Q: What does DFT (PBEsol) give for PtCaO2 (R-3m, #166)?
A: The (ρλ)_ab is 10.28 10⁻¹⁶ Ω m².

Task: estimate the DFT (PBEsol) result for Si3C2Ge (Pmm2, #25) (-0.8% (010) biaxial strain).
Answer: theoretical band gap E_g 0.00 eV

Task: estimate the r2SCAN+rVV10 result for HfSiC2 (P63mc, #186).
Answer: theoretical band gap E_g 1.32 eV

Q: What does HSE06@PBE give for cubic perovskite CsMgF3?
A: The theoretical band gap E_g is 9.05 eV.